rubidium potassium palladium telluride (RbKPdTe₂) [Imm2], wavelength: 10600 | crystal optics for second-harmonic generation (r2SCAN+rVV10's bands, shifted to HSE06's gap) | birefringent walk-off at the best phase-matching orientation for a 10600 nm pump: 22.5 deg | optical birefringence at 10600 nm: 1.143 | shortest wavelength generated by phase-matched frequency doubling: 1116 nm